{"formula": "an O vacancy in amorphous InGaZnO4 (cooled at 270 K/ps)", "case": "168-atom sample no. 6", "xc": "DD-PBE0 + transition-state theory with r2SCAN prefactors", "remark": "a learned potential made the glass; not checked against measurements", "log₁₀(D₀ / cm² s⁻¹) for charge state +2, 100–400 °C": -1.4}